DFT results

compound, case, functional, remark, result
Ru(0001) with one hcp-bound O atom per four top-layer Ru atoms (2×2 periodicity), "S atom (in F3S; bonded to 3 F, and to Ru of the surface) of reacted SF4 (split into F3S (on Ru) and F (on Ru)), 0.99 nm⁻² coverage", RPBE ΔSCF on r²SCAN+rVV10 geometries, not checked against measurements; other products may be lower, XPS chemical shift of S 2p3/2 vs. S bonded to 4 F in SF4(g) (adsorbate-free surface work function added) -4.99 eV
α-cristobalite SiO2(101) with 4.9 Q³ silanols/nm², "S atom (in Cl2HHfS; bonded to H and Hf; accepting an H bond from O) of the adsorbed product of the step O-HfCl3* + H2S → O-HfCl2(SH)* + HCl (earlier: HfCl4 binds at O-H and loses Cl as HCl), 0.61 nm⁻² coverage", HSE06 ΔSCF on r²SCAN+rVV10 geometries, not checked against measurements; the product may have lower forms, sulfur 2p3/2 core-electron binding energy shift (ΔCEBE) from S bonded to 2 H in gaseous H2S -2.20 eV